Computed values

compound  case  theory  remark  result
gaseous GeS  name: germanium monosulfide  ωB97M-V//ωB97X-D3(BJ)  -  vertical ionization potential 10.11 eV
gaseous GaH3(NCMe)  name: (acetonitrile)trihydridogallium  binary-encounter-Bethe (BEB) theory on Hartree-Fock orbitals with an ωB97M-V threshold  not checked against measurements  total electron impact ionisation cross-section at 70 eV 10.3 Å²; total electron impact ionisation cross-section at 100 eV 10.0 Å²; total electron impact ionisation cross-section at 200 eV 8.06 Å²; total electron impact ionisation cross-section at 500 eV 4.91 Å²; total electron impact ionisation cross-section at 1000 eV 3.07 Å²
clean (100)-oriented TiN surface  reaction MoOCl4 → MoOCl3* + Cl* at a full inhibitor layer of ethanol (bound by EtOH → C2H5O* + ½ H2; 6.7 per nm²), in-plane cell area 1.78 nm²  optB88-vdW//r2SCAN+rVV10  not checked against measurements  ΔE‡ relative to the separated reactants -0.82 eV; ΔE_TS, inhibited minus uninhibited surface, each at its best site 3.94 eV
a regular Ge-Ge bond near the interface of GeO2 on Ge(001)  1.1 Å into the Ge from interface 1, total charge 0, reaction: Ge-Ge + H2 → Ge-H + H-Ge  RPBE  one path at one site in one model; not checked against measurements  activation energy of the reverse reaction 1.41 eV